Simulation summary

cubic AuAlCr4S8 [F-43m, No. 216], spins ferromagnetic by DFT-PBE → lattice constant a 10.09 Å, density 4.454 g/cm³, mean distance to the nearest neighbour 2.347 Å
monoclinic Nb2TiVO8 [Cm, No. 8] by DFT-PBEsol → lattice constant a 12.25 Å, lattice constant b 3.900 Å, lattice constant c 6.575 Å, density 4.558 g/cm³, mean distance to the nearest neighbour 1.894 Å, β of the conventional cell 106.8 °
tetragonal MgLaYO4 [I4mm, No. 107] by DFT-r2SCAN → lattice constant a 3.828 Å, lattice constant c 12.17 Å, density 5.884 g/cm³, mean distance to the nearest neighbour 2.072 Å
orthorhombic HfZrTi2Ge4Si4 [C222, No. 21], -1.5% uniaxial strain along [010] by DFT-r2SCAN → lattice constant a 8.658 Å, lattice constant b 8.716 Å, lattice constant c 5.057 Å, density 6.687 g/cm³, mean distance to the nearest neighbour 2.605 Å, shortest distance from Ti to its first shell of neighbours 2.628 Å
cubic KRbMn2F6 [Fm-3m, No. 225] by DFT-PBE → lattice constant a 8.550 Å, density 3.703 g/cm³, mean distance to the nearest neighbour 2.315 Å, shortest distance from F to its first shell of neighbours 2.137 Å, longest distance from F to its first shell of neighbours 2.137 Å
hexagonal TiCu [P-6m2, No. 187] by DFT-PBE → lattice constant a 2.702 Å, lattice constant c 4.565 Å, density 6.412 g/cm³, mean distance to the nearest neighbour 2.702 Å, shortest distance from Cu to another atom 2.702 Å [expt.: TiCu (amorphous): density = 6.25 g/cm³]
GeVCSn [Pmm2] by DFT-PBE → lattice constant a 3.349 Å, lattice constant b 3.772 Å, lattice constant c 6.040 Å, density 5.534 g/cm³, mean distance to the nearest neighbour 2.141 Å
rhombohedral FePO3 [R3m, No. 160], -0.5% biaxial strain in the (0001) plane by DFT-PBEsol → lattice constant a 5.407 Å, lattice constant c 7.394 Å, density 3.588 g/cm³, mean distance to the nearest neighbour 1.704 Å, shortest distance from Fe to its first shell of neighbours 1.895 Å, longest distance from Fe to its first shell of neighbours 1.895 Å